Computed values

At the r²SCAN level, Au on C's site in 3C-SiC (F-43m) (charge +1) (remark: rough, as its electronic state depends on the k-points) shows an off-centre shift of gold relative to the lattice site of 0.40 Å.